Simulation summary

| Crystal | Symmetry | Functional | Remark | Direct optical absorption onset E_onset at 1 μm⁻¹ [eV] | Theoretical blueshift of the absorption onset from the bandgap [eV] | Direct optical absorption onset E_onset at 10 μm⁻¹ [eV] | Direct optical absorption coefficient α at λ = 589 nm [per μm] | Limiting efficiency of a 0.5-micrometre-thick solar cell based on the direct absorption spectrum [%] |
|---|---|---|---|---|---|---|---|---|
| C24H21F2NO3 | P1 | r2SCAN+rVV10 shifted to the HSE06 gap | - | 4.51 | 0.01 | 4.82 | 0.00 | 0.0 |
| RbTl3Cl4 | Cmmm | r2SCAN shifted to the HSE06 gap + spin-orbit coupling | - | 3.14 | 0.04 | 4.06 | 0.00 | 3.1 |
| TlLu(CO3)2 | C2/c | r2SCAN shifted to the HSE06 gap + spin-orbit coupling | - | 5.65 | 0.17 | 5.75 | 0.00 | 0.0 |
| MnCaCsCl₅ | C2/c | r2SCAN+U+rVV10 shifted to the HSE06 gap | - | 5.92 | 0.21 | 6.72 | 0.00 | 0.0 |
| VRbO₃ | Pbcm | r2SCAN shifted to the HSE06 gap | - | 4.74 | 0.06 | 4.86 | 0.00 | 0.0 |
| FeMnMg₁₄O₁₆ | Pmmm | r2SCAN+U shifted to the HSE06 gap | - | 4.75 | 1.32 | 4.99 | 0.00 | 0.0 |
| Mg₂Tl₃F₇ | I4/mmm | r2SCAN shifted to the HSE06 gap | - | 4.64 | 0.02 | 4.97 | 0.00 | 0.0 |
| AcCN₂F | P2₁/m | r2SCAN shifted to the HSE06 gap | - | 5.14 | 0.45 | 5.64 | 0.00 | 0.0 |
| Zr₂Fe₂Ca₃SiO₁₂ | I4₁/acd | r2SCAN+U shifted to the HSE06 gap | - | 4.39 | 0.04 | 4.79 | 0.00 | 0.0 |
| CdBiCsCl₆ | P312 | r2SCAN shifted to the HSE06 gap + spin-orbit coupling | - | 3.90 | 0.04 | 3.91 | 0.00 | 0.1 |
| C12H12Br4N2O4 | C2/c | r2SCAN+rVV10 shifted to the HSE06 gap | - | 4.63 | 0.10 | 4.75 | 0.00 | 0.0 |
| C5H5AgClN5O4 | P-1 | r2SCAN+rVV10 shifted to the HSE06 gap | - | 4.30 | 0.00 | 4.59 | 0.00 | 0.0 |
| FeCaTlCl₅ | C2/c | r2SCAN+U+rVV10 shifted to the HSE06 gap | - | 4.07 | 0.39 | 5.81 | 0.00 | 0.0 |
| Y₃NS₃ | P2₁/c | r2SCAN shifted to the HSE06 gap | - | 3.38 | 0.18 | 3.71 | 0.00 | 1.7 |
| Be₂KB₃O₇ | C2/c | r2SCAN shifted to the HSE06 gap | - | 8.04 | 0.68 | 8.70 | 0.00 | 0.0 |
| BiKP₄O₁₂ | P2₁ | r2SCAN shifted to the HSE06 gap + spin-orbit coupling | - | 5.34 | 0.03 | 5.43 | 0.00 | 0.0 |
| delafossite CuSmO₂ | - | r2SCAN shifted to the HSE06 gap | 4f levels left out | 3.89 | 0.09 | 4.00 | 0.00 | 0.1 |
| ThCe₃Cs₃Se₈ | R3̄m | r2SCAN+rVV10 shifted to the HSE06 gap | - | 3.12 | 0.18 | 4.93 | 0.00 | 2.6 |
| C₁₇H₁₉MnO₂ | P1̄ | r2SCAN+rVV10 shifted to the HSE06 gap | - | 4.14 | 0.05 | 4.61 | 0.00 | 0.0 |
| PaZnCl₆ | C2/m | r2SCAN+rVV10 shifted to the HSE06 gap | - | 4.60 | 1.59 | 6.12 | 0.00 | 0.7 |
| NiCaSi₄O₁₀ | P2 | r2SCAN+U shifted to the HSE06 gap | - | 4.27 | 0.62 | 7.20 | 0.00 | 0.0 |
| OsPbF₇ | P1̄ | r2SCAN+rVV10 shifted to the HSE06 gap | - | 3.60 | 0.07 | 4.84 | 0.00 | 0.8 |
| VMnBiO₅ | P1̄ | r2SCAN+U shifted to the HSE06 gap | - | 3.14 | 0.06 | 3.51 | 0.00 | 3.0 |
| TaBa₃NaO₆ | R3̄c | r2SCAN shifted to the HSE06 gap | - | 5.09 | 0.16 | 5.63 | 0.00 | 0.0 |